## intermetallic Sc4CoNi2Rh [No. 166]
DFT-r2SCAN results
states at the Fermi level: 0.62 per eV per atom

## intermetallic MgAg3Al2 [No. 194]
DFT-r2SCAN results
states at the Fermi level: 0.27 per eV per atom

## Hf4CoCuP2 [Pm]
DFT-r2SCAN results
states at the Fermi level: 0.48 per eV per atom

## lanthanum platinum germanide (LaPtGe) [No. 187]
DFT-r2SCAN results
states at the Fermi level: 0.74 per eV per atom

## YPd2Zn3 [P6/mmm]
DFT-r2SCAN results
states at the Fermi level: 0.50 per eV per atom

## intermetallic La4Cu3In [No. 25]
DFT-r2SCAN results
states at the Fermi level: 0.81 per eV per atom

## chromium iridium oxide (CrIrO4) [No. 109]
r2SCAN+U results
states at the Fermi level: 0.33 per eV per atom

## Hf3TaNi2 [Fmm2]
DFT-r2SCAN results
states at the Fermi level: 0.74 per eV per atom

## TiIr6Al5 [Immm]
DFT-r2SCAN results
states at the Fermi level: 0.25 per eV per atom

## Y3CTe2 [Immm]
r2SCAN+rVV10 results
states at the Fermi level: 0.36 per eV per atom

## zirconium oxide (Zr3O) [No. 182]
DFT-r2SCAN results
states at the Fermi level: 0.69 per eV per atom

## intermetallic UPt [No. 63]
DFT-r2SCAN results
states at the Fermi level: 1.17 per eV per atom

## intermetallic Sr2Rh3PdGa4 [No. 115]
DFT-r2SCAN results
states at the Fermi level: 0.39 per eV per atom

## Ba7AgSb2O2 [No. 139]
r2SCAN+rVV10 results
states at the Fermi level: 0.16 per eV per atom

## rhodium chromium silicide (Rh2CrSi) [No. 139]
DFT-r2SCAN results
states at the Fermi level: 0.38 per eV per atom

## intermetallic La2Mg16Zn [No. 160]
DFT-r2SCAN results
states at the Fermi level: 0.40 per eV per atom

## zirconium copper phosphide (ZrCuP) [No. 187]
DFT-r2SCAN results
states at the Fermi level: 0.11 per eV per atom

## Co2RhSn3 [Cmmm]
DFT-r2SCAN results
states at the Fermi level: 0.32 per eV per atom

## intermetallic RuIr6Cu [No. 123]
DFT-r2SCAN results
states at the Fermi level: 1.05 per eV per atom

## CuC5O2N2H3Br [No. 26]
r2SCAN+rVV10 results
states at the Fermi level: 0.12 per eV per atom

## intermetallic V2CoIr9 [No. 123]
DFT-r2SCAN results
states at the Fermi level: 0.62 per eV per atom

## intermetallic CaAu4In5 [No. 12]
DFT-r2SCAN results
states at the Fermi level: 0.36 per eV per atom

## Rh2SbAs [Pmc21]
DFT-r2SCAN results
states at the Fermi level: 0.41 per eV per atom

## Y8PtCu2 [C2/m]
DFT-r2SCAN results
states at the Fermi level: 0.75 per eV per atom

## Ba3CuSn3 [C2/m]
DFT-r2SCAN results
states at the Fermi level: 0.46 per eV per atom

## intermetallic La2Mg2Co [No. 123]
DFT-r2SCAN results
states at the Fermi level: 0.77 per eV per atom

## zirconium cobalt arsenide (ZrCoAs2) [No. 129]
DFT-r2SCAN results
states at the Fermi level: 0.30 per eV per atom

## intermetallic YPd5Sn2 [No. 71]
DFT-r2SCAN results
states at the Fermi level: 0.40 per eV per atom

## cobalt platinum telluride (CoPtTe4) [No. 10]
r2SCAN+rVV10 results
states at the Fermi level: 0.27 per eV per atom

## intermetallic Au2Zn [No. 139]
DFT-r2SCAN results
states at the Fermi level: 0.25 per eV per atom

## intermetallic La3Zn2In3 [No. 63]
DFT-r2SCAN results
states at the Fermi level: 0.41 per eV per atom

## silver gold fluoride (Ag2AuF6) [No. 15]
DFT-r2SCAN results
states at the Fermi level: 0.14 per eV per atom